| Crystal | System | Theory | Remark | ⁹¹Zr anisotropic hyperfine coupling constant b (A∥ = a + 2b) [MHz] |
|---|---|---|---|---|
| baddeleyite (zirconium oxide) | Sc-vacancy pair (Sc_{Zr}–V_{O}), charge 0, spin 1/2, on the O site with 3 Zr at a mean 2.09 Å, about C1 symmetry, nucleus: Zr with 7 O at 2.06 to 2.27 Å, 3.4 Å from the atom with the most spin | HSE06 | hardly checked against measurements for such a metal; the orbital term is left out, and may be large; the isotropic part lacks core polarization | -0.42 |